According to PBE+D3, cuprite dicopper oxide (under uniaxial strain of +1.5% in the [001] direction) (remark: doubtful) has a uniaxial stress (tension positive) of 0.496 GPa. According to DFT (PBEsol), ordered Cd$_{0.5}$Zn$_{0.5}$Se (P$\bar{4}$m2) (under uniaxial strain of -2% in the [001] direction) (remark: doubtful) has a uniaxial stress (tension positive) of -0.577 GPa. At the DFT (PBEsol) level, Sn2GeSi (P-4m2) (+3% uniaxial strain along [001], other dimensions held) (remark: doubtful) shows a uniaxial stress (tension positive) of 2.621 GPa.